Calculated properties

With r²SCAN+rVV10 shifted to the HSE06 gap, we obtain for C$_2$H$_8$I$_3$NSn (space group Pna2$_1$, #33) a refractive index at 589 nm (along a) of 2.29, a refractive index at 589 nm (along b) of 2.22 and a refractive index at 589 nm (along c) of 2.35.
With r²SCAN shifted to the HSE06 gap, we obtain for CdPuF$_5$ (space group C2/c, #15) a refractive index at 589 nm (along b) of 1.51, a refractive index at 589 nm (at 3° from c) of 1.52 and a refractive index at 589 nm (nearly perpendicular to the bc plane) of 1.53.
Calculations on CaCN2 (space group R-3m) with r²SCAN shifted to the HSE06 gap yield a refractive index at 589 nm (across c) of 1.65 and a refractive index at 589 nm (along c) of 2.26.
With r²SCAN+U+rVV10 shifted to the HSE06 gap, we obtain for Rb$_3$TlMn$_2$Br$_8$ (space group P$\bar{3}$m1, #164) a refractive index at 589 nm (across c) of 1.78 and a refractive index at 589 nm (along c) of 1.85.
Calculations on K$_4$NpS$_5$ (space group I4/m, #87) with r²SCAN+rVV10 shifted to the HSE06 gap yield a refractive index at 589 nm (across c) of 2.59 and a refractive index at 589 nm (along c) of 3.47.
Measurements on Li3N (P6/mmm) find a refractive index of 2.12 (at 589 nm, only one index listed) and a refractive index of 2.12 (at 589 nm). Calculations on β-Li$_3$N (space group P6$_3$/mmc, #194) with r²SCAN shifted to the HSE06 gap yield a refractive index at 589 nm (across c) of 2.18 and a refractive index at 589 nm (along c) of 2.36.
Experimentally, FeF2 (tetragonal, P42/mnm) has a refractive index of 1.514 (single crystal, at 589 nm, in the basal plane, 298 K) and a refractive index of 1.524 (single crystal, at 589 nm, along c, 298 K). Calculations on FeF$_2$ (space group Pbca, #61) with r²SCAN+U shifted to the HSE06 gap yield a refractive index at 589 nm (along a) of 1.60, a refractive index at 589 nm (along b) of 1.59 and a refractive index at 589 nm (along c) of 1.60.
With r²SCAN+U shifted to the HSE06 gap, we obtain for LiMn$_2$P$_3$O$_{10}$ (space group P2$_1$/m, #11) a refractive index at 589 nm (at 17° from a) of 1.65, a refractive index at 589 nm (at 25° from c) of 1.66 and a refractive index at 589 nm (along b) of 1.67.
Calculations on Y$_7$CoCl$_{12}$ (space group R$\bar{3}$, #148) with r²SCAN+rVV10 shifted to the HSE06 gap yield a refractive index at 589 nm (across c) of 1.62 and a refractive index at 589 nm (along c) of 1.93.
With r²SCAN shifted to the HSE06 gap, we obtain for Ca$_2$CrN$_3$ (space group P$\bar{1}$, #2) a refractive index at 589 nm (at 8° from a) of 2.57, a refractive index at 589 nm (nearly perpendicular to the ac plane) of 2.83 and a refractive index at 589 nm (nearly perpendicular to the ab plane) of 3.21.
Calculations on Cs$_2$SbHCl$_6$ (space group Cm, #8) with r²SCAN+rVV10 shifted to the HSE06 gap yield a refractive index at 589 nm (nearly perpendicular to the bc plane) of 1.83, a refractive index at 589 nm (along b) of 1.91 and a refractive index at 589 nm (at 4° from c) of 1.97.
With r²SCAN+rVV10 shifted to the HSE06 gap, we obtain for La$_2$YIn$_3$Te$_6$ (space group C2/m, #12) a refractive index at 589 nm (along a) of 3.72, a refractive index at 589 nm (along b) of 3.73 and a refractive index at 589 nm (perpendicular to the ab plane) of 4.00.